According to PBEsol on HSE06 geometries, Sb on Hf's site in HfZrO4 (space group Pc) (polar orthorhombic phase, Hf and Zr in alternate (001) planes, charge 0, spin 1/2, about C1 symmetry, nucleus: Zr with 7 O at 2.05 to 2.31 Å, 3.6 Å from the atom with the most spin) (remark: this charge is never the stable one; the isotropic part is numerically unsure by about 3 MHz; the isotropic part lacks core polarization) has an isotropic ⁹¹Zr hyperfine coupling a of 3.19 MHz. At the PBEsol on HSE06 geometries level, a F_O-Nb_Zr pair in monoclinic zirconium dioxide (space group P21/c) (charge +1, spin 1/2, on the O site with 3 Zr at a mean 2.09 Å, about C1 symmetry, nucleus: Zr with 7 O at 2.05 to 2.26 Å, 3.4 Å from the atom with the most spin) (remark: hardly checked against measurements for such a metal; the isotropic part is numerically unsure by about 3 MHz; the isotropic part lacks core polarization) shows an isotropic ⁹¹Zr hyperfine coupling a of -13.8 MHz. At the HSE06 level, H_i in zircon (ZrSiO4) (charge 0, spin 1/2, about C1 symmetry, nucleus: Zr with 8 O at 2.16 to 2.34 Å and 1 H at 2.53 Å, with the most spin) (remark: hardly checked against measurements for such a metal; this charge is never the stable one; much of the isotropic part may be the PAW potential's error; the isotropic part is numerically unsure by about 3 MHz; the orbital term is left out, and may be large; the isotropic part lacks core polarization) shows an isotropic ⁹¹Zr hyperfine coupling a of 160 MHz.